With r2SCAN with HSE06 band edges, we obtain for Cl on S's site in AuGaS2 (Cc) (site 4a at 0.26 0.17 0.77, in the growth that favours it most) (remark: further charges may be stable) an E_form at the VBM (q = +1) of 0.67 eV and an E_form at the VBM (q = -1) of 3.27 eV.

With r2SCAN+rVV10, we obtain for the (100) surface plane of Al2SbAs (P-4m2) (AlAs termination above AlSb, from the bulk band edges) a conduction band minimum below the vacuum level of 4.06 eV.

With HSE06 hybrid DFT, we obtain for the Be_In–O_P complex in ZB InP a magnetic moment (q = +2) of 0 μ_B and a magnetic moment (q = 0) of 0 μ_B.

With r2SCAN with HSE06 band edges, we obtain for the point defect Mg_La in double perovskite MgLa2GeO6 (Δμ at the growth limit of lowest defect ΔH_f) (remark: further charges may be stable) an E_form at the VBM (q = +1) of 1.84 eV and an E_form at the VBM (q = -1) of 3.78 eV.

Calculations on the point defect Mg_Cu in VCu2RbS4 (Ama2) (Wyck. 4a, frac. coords. 0 0 0.26) with DD-RSH-CAM yield a charge-state transition level (+/0) referenced to the VBM of 0.61 eV and a charge-state transition level (+/0) under the CBM of 2.45 eV.

With r2SCAN with HSE06 band edges, we obtain for the point defect V_Li in NbTaLi2O6 (R3) (Wyck. 3a, frac. coords. 0 0 0) a number of unpaired spins in charge state +2 of 1, a number of unpaired spins in charge state +1 of 0.00 and a number of unpaired spins in charge state -1 of 0.00.

With HSE06 hybrid DFT, we obtain for a Cl substitutional on C adjacent to a vanadium substitutional on Si in 4H-SiC (P63mc) a charge-state transition level (3+/2+) referenced to the VBM of 0.63 eV, a charge-state transition level (3+/2+) under the CBM of 2.51 eV, a charge-state transition level (2+/+) referenced to the VBM of 2.23 eV, a charge-state transition level (2+/+) under the CBM of 0.91 eV, a charge-state transition level (+/0) referenced to the VBM of 2.66 eV and a charge-state transition level (+/0) under the CBM of 0.48 eV.

With r2SCAN meta-GGA, we obtain for the (10-10) surface of LaAlH6 (R-3m) (ending in H over 2 H and LaAl) a γ_surf of 0.62 J m-2.